Computed values

With r2SCAN+rVV10//rev-vdW-DF2, we obtain for an adlayer of cymene on Ru(10-11) (1.59 nm² cell, cymene: p-cymene) (remark: not checked against measurements) a ΔE_ads per adsorbate (mean, 0.6 nm^-2, negative = exothermic) of -3.46 eV, a ΔE_ads per adsorbate (mean, 1.3 nm^-2, negative = exothermic) of -3.19 eV and a ΔE_ads per adsorbate (mean, 1.9 nm^-2, negative = exothermic) of -3.06 eV.

Calculations on the wet-etch reaction in which aqueous HF2⁻ breaks the Si-Si bond of silicon modeled as a SiH(OH)2-SiH3 cluster (3 further explicit waters, etchant at 1 mol/L, associative path) with B3LYP-D4/C-PCM (remark: this method missed its lab check) yield a free energy rise between the two structures that determine the ωB97M-V barrier (25 °C) of 73.1 kJ mol⁻¹.

With PBEsol on r2SCAN geometries, we obtain for one impact of a neutral 75 eV Ar atom on bare monoclinic HfO2(-111) (incident along the normal, aimed at a point 0.1 Å from the highest Hf atom, on a line that passes 1.69 Å from O at the top and 0.10 Å from Hf 0.9 Å below the top, slab at 0 K, at the moment of the greatest force on the projectile) (remark: not checked against measurements; the pseudopotentials make the closest collision's repulsion too high; one trajectory, not a mean) a potential energy referenced to the undisturbed surface and a distant projectile of 60.70 eV.

With HSE06 hybrid DFT, we obtain for a Si atom (bonded to 4 N at 1.71 to 2.03 Å; 2.7 Å from the defect's centre; 2.1 Å into the amorphous Si3N4 from the interface) at an O vacancy (charge +2; 0.4 Å into the amorphous Si3N4 from the interface) in a stack of layer of SiO2 on top of Si3N4 (remark: one small model of the interface) a ground-state IAO charge of Si of 1.48 e.